Computed values

NiLaGe [P6$_{3}$/mmc], (11$\bar{2}$0)-oriented surface, 4.1 Å film; GGA-PBEsol; density of states within about 0.2 eV of the Fermi level 1.489 states/eV per atom
SnZrSe$_{4}$ [Pmn2$_{1}$], nanosheet, 1 layer; r2SCAN+D3(BJ); density of states within about 0.2 eV of the Fermi level 0.147 states/eV per atom
In$_{3}$Yb [Pm$\bar{3}$m], (111)-oriented surface, 5.3 Å film; LDA (remark: doubtful); density of states within about 0.2 eV of the Fermi level 0.370 states/eV per atom
In$_{4}$SbTe$_{3}$ [I4/mmm], (100)-oriented surface, 15.3 Å film; r2SCAN+SOC (remark: doubtful); density of states within about 0.2 eV of the Fermi level 0.374 states/eV per atom
TiHf$_{2}$C$_{2}$ [C2/m], (001)-oriented surface, 17.6 Å film; GGA-PBEsol; density of states within about 0.2 eV of the Fermi level 0.459 states/eV per atom
Rh$_{5}$Nb [Cmmm], (100)-oriented surface, 3.8 Å film; HSE; density of states within about 0.2 eV of the Fermi level 0.970 states/eV per atom
AlGa$_{2}$La$_{4}$ [R$\bar{3}$m], (10$\bar{1}$1)-oriented surface, 4.4 Å film; GGA-PBEsol; density of states within about 0.2 eV of the Fermi level 1.327 states/eV per atom
Sn$_{5}$Se$_{5}$S [C2/m], (100)-oriented surface, 12.2 Å film; HSE; density of states within about 0.2 eV of the Fermi level 0.410 states/eV per atom
Zn$_{2}$Ag$_{4}$Ca [I4/mmm], (101)-oriented surface, 12.5 Å film; r2SCAN+rVV10; density of states within about 0.2 eV of the Fermi level 0.296 states/eV per atom
Al$_{3}$Cu$_{2}$CoZrSc$_{2}$ [Amm2], (010)-oriented surface, 22.6 Å film; r²SCAN; density of states within about 0.2 eV of the Fermi level 0.825 states/eV per atom
Co$_{2}$BaGe$_{2}$ [I4/mmm]; MS0; density of states within about 0.2 eV of the Fermi level 0.288 states/eV per atom
Sc6Sn2Si [P-62m], (10-10) surface, 19.9 Å film; SOGGA; density of states within about 0.2 eV of the Fermi level 1.525 states/eV per atom
Ir$_{2}$TaMg [P4/mmm], (110)-oriented surface, 6.3 Å film; LDA; density of states within about 0.2 eV of the Fermi level 0.849 states/eV per atom
La3CoGa3Ge2 [P-62m], (10-10) surface, 12.4 Å film; HSE; density of states within about 0.2 eV of the Fermi level 0.225 states/eV per atom; spin polarisation near the Fermi level 18.25 %; largest spin moment on one atom 1.359 μB
NiAgCu2Al6 [P3m1], (11-20) surface, 6.2 Å film; GGA-PBEsol (remark: doubtful); density of states within about 0.2 eV of the Fermi level 0.371 states/eV per atom
Bi$_{2}$In$_{3}$La [C2/c], (001)-oriented surface, 13.8 Å film; GGA-PBEsol (remark: doubtful); density of states within about 0.2 eV of the Fermi level 0.468 states/eV per atom